Within GGA-PBEsol, a neutral Hf vacancy in HfPdSi (Pnma, no. 62) (24-atom supercell, referenced to the pure elements) is found to have a formation energy E_f of 4.13 eV.
A neutral Ba vacancy in Ba2CaTaO6 (C2/m, no. 12) (30-atom supercell, referenced to the pure elements) was studied in HSE (remark: doubtful: it includes the strain energy of another functional's geometry), where its formation energy E_f equals 10.40 eV.
The neutral H interstitial in Ag2PO4 (I4/mmm, no. 139) (28-atom supercell, referenced to the pure elements) was studied in mBEEF (remark: doubtful: it includes the strain energy of another functional's geometry), where its formation energy E_f equals -1.60 eV.
Within r²SCAN, a neutral Hf-on-Cu antisite defect in Hf5CuSb3 (P63/mcm, no. 193) (36-atom supercell, referenced to the pure elements) is found to have a formation energy E_f of 2.95 eV.
A neutral Sc vacancy (site 1 of 4) in Sc4Al3N7 (Cm) (42-atom cell, from the pure elements) was studied in LDA (remark: doubtful: it includes the strain energy of another functional's geometry), where its formation energy E_f equals 9.41 eV.
A neutral Zn vacancy (site 2 of 4) in Mg3IrZn8 (Cm, no. 8) (36-atom supercell, referenced to the pure elements) was studied in r2SCAN+SOC (remark: doubtful: it includes the strain energy of another functional's geometry), where its formation energy E_f equals 0.76 eV.
The neutral Li interstitial in K3CrO8 (I-42m, no. 121) (24-atom supercell, referenced to the pure elements) was studied in r²SCAN (remark: doubtful), where its formation energy E_f equals -0.92 eV.
A neutral Pd vacancy (site 2 of 3) in ordered LaPd2In0.5Al1.5 (C222, no. 21) (30-atom supercell, referenced to the pure elements) was studied in r2SCAN+SOC (remark: doubtful: it includes the strain energy of another functional's geometry), where its formation energy E_f equals 1.73 eV.